DFT results

Within DFT (PBEsol), interstitial O at the asymmetric 52.2° grain boundary (3 -4 0)/(2 -11 10) (Σ75) in CsCl-type RuAl (site ranked 90 of 127 from the most stable by a learned potential, 0.75 solute atoms per nm²) (remark: not checked against measurements) is found to have a segregation energy relative to the most stable site in bulk RuAl (negative if bound) of 0.12 eV.